Pca2₁ ZrO<sub>2</sub> with 6.25% Si on the cation sites, stress-free, one Zr<sub>30</sub>Si<sub>2</sub>O<sub>64</sub> SQS, monodomain, 1 = long axis, 3 = polarization direction with fluorite as the nonpolar reference by LDA (remark: not checked against measurements) -> elastic constant C<sub>44</sub> 74 GPa, elastic constant C<sub>55</sub> 43 GPa, elastic constant C<sub>66</sub> 94 GPa
ZnO, Ni-for-Zn substitution (Ni<sub>Zn</sub>), charge +1, spin 3/2, about C3v symmetry, nucleus: Ni with 4 O at 1.86 to 1.87 Å, part of the defect and with the most spin by DD-PBE0 on HSE06 geometries -> integrated spin magnetization in the atom's Voronoi volume 2.098 electrons
rutile TiO2 with 1 Si for Ti in 8 formula units, stress-free, space group C2/m by r2SCAN+rVV10 (remark: not checked against measurements) -> CN_eff(Si) 5.9, largest deviation of Si from its ideal lattice site 0.00 Å, largest deviation of O from its ideal lattice site 0.16 Å
one W atom on free-standing monolayer h-BN with a six-atom hole (one ring) whose 6 rim atoms each carry one H, at its adsorption site by r2SCAN+rVV10 (remark: this method missed its lab check) -> distance from the sheet's mid-plane 2.23 Å
HfO2 on Si(001), O atom (bonded to 2 Si at 1.72 to 1.74 Å and 1 Hf at 2.24 Å; at the interface) in a stack by PBEsol ΔSCF on HSE06 geometries (remark: atoms' shifts narrowly missed their lab check; one small model of the interface) -> O 1s BE shift (reference: mean peak position inside the amorphous HfO<sub>2</sub> film) 1.64 eV, O 1s binding-energy shift in the initial-state approximation, referenced to the mean line inside the amorphous HfO<sub>2</sub> layer 1.63 eV, final-state contribution to the O 1s core-level shift relative to the mean line inside the amorphous HfO<sub>2</sub> 0.01 eV
amorphous GaZnO_x (Ga/Zn = 1/2), O atom (bonded to 2 Ga and 2 Zn; 3.21 Å from the defect) at an O vacancy (charge +2; the missing O was bonded to 2 Ga and 2 Zn; nearest metals Ga at 2.1 Å, Zn at 2.4 Å, Zn at 2.8 Å, Ga at 3.0 Å and Zn at 3.4 Å) by r²SCAN (remark: such values missed their lab check; a learned potential made the glass; includes a lasting rearrangement of the glass) -> ¹⁷O quadrupole coupling constant (C_Q) -4.27 MHz, EFG tensor asymmetry 0.70
amorphous SiOCN with 11 at.% H (Si<sub>40</sub>O<sub>40</sub>N<sub>18</sub>C<sub>10</sub>H<sub>14</sub> model), reaction Si-N + H2 → Si-H + H-N of one molecule with one Si-N bond, one representative bond, length 1.71 Å, reacting Si center with 1 O and 3 N neighbors, departing N with 3 Si at 117° and 135° relative to the bond by transition-state theory on r2SCAN+rVV10 (remark: not checked against measurements; the glass is a bond-switching model; the attacked bond doesn't fully break; a higher saddle may lie on the way; no tunnelling or back reaction) -> log₁₀(k<sub>0</sub>/s⁻¹) at 25 °C, with the zero-point term absorbed into the prefactor k<sub>0</sub> 13.2, log10(k/s⁻¹) at 400 °C, with the molecule already next to the bond 3.5, log₁₀ of the pseudo-first-order rate constant per bond in s⁻¹, in equilibrium with gas at 1 bar and 400 °C -14.8, log₁₀(k<sub>0</sub>/s⁻¹) at 400 °C, with the zero-point term absorbed into the prefactor k<sub>0</sub> 12.7, log10(k/s⁻¹) at 900 °C, with the molecule already next to the bond 7.2, log₁₀ of the pseudo-first-order rate constant per bond in s⁻¹, in equilibrium with gas at 1 bar and 900 °C -5.9
gaseous Ru(CO), name: carbonylruthenium by ωB97M-V//ωB97X-D3(BJ) (remark: spin-contaminated) -> ΔE for anion relaxation from the neutral equilibrium structure -0.05 eV